Calculated properties

With DFT (PBEsol), we obtain for Mg3Hf2N4 (space group R-3m) (wavelength: 633, thickness: 10) a minimum plasma frequency over polarization directions of 1.64 eV, a middle principal plasma frequency normalised by the highest of 1, a reflectance at 633 nm of 16 %, a plasmonic quality factor −ε1/ε2 at 633 nm of 0.00, a CIELAB L* of 49 and a CIE a* of 3.
With Eliashberg theory (on r2SCAN's linear response, with PBEsol's spin-orbit correction), we obtain for ordered Hf0.5Zr0.5 (space group R-3m, rhombohedral) (spin-orbit: if heavy) an intrinsic coherence length ξ0 (r²SCAN, SOC-corrected where applicable) of 23 nm, a spread of the SC gap Δ(k) over the FS (r2SCAN, incl. any SOC correction) of 22 % and a λ⟨ω²⟩ (r2SCAN, with any SOC correction) of 188 meV².